Computed values

[r²SCAN on HSE06 geometries] 4H-SiC, chlorine–vacancy defect pair (ClC–VC), 4H polytype, charge +2, spin 1/2, on the quasi-cubic site of C and the quasi-cubic site of C, about C1 symmetry, nucleus: C with 4 Si at 1.88 to 2.01 Å, 4.62 Å from the atom with the most spin (remark: in a test radical the isotropic part was over 25% off the all-electron value): isotropic ¹³C hyperfine coupling a = 46.1 MHz, axial ¹³C hyperfine coupling b (A∥ = a + 2b) = 5.42 MHz
[PBEsol on HSE06 geometries] cubic diamond (C), substitutional chlorine (ClC), charge 0, spin 3/2, about C2v symmetry, nucleus: C with 4 C at 1.54 to 1.56 Å, 2.55 Å from the atom with the most spin, mean of 4 alike (remark: the ground state is unsure): isotropic ¹³C hyperfine coupling a = 9.72 MHz, axial ¹³C hyperfine coupling b (A∥ = a + 2b) = 0.45 MHz, net spin on the atom (in its Voronoi cell) = 0.016 electrons